Within RPBE//r2SCAN+rVV10, the ligand transfer F* + B(CH3)3 → CH3* + BF(CH3)2, which hands CH3 to a top Al atom (originally bonded to 2 O and 2 F) on amorphous Al2O3 with 7.2 F per nm² (1.11 nm² cell) (remark: not checked against measurements; one patch of a glass that a learned potential made; the surface is metastable, as it has a lower form) is found to have an energy of the deepest minimum found relative to the separated reactants of 0.28 eV and a ΔE_rxn from the most strongly bound state found to the separated products of -0.01 eV.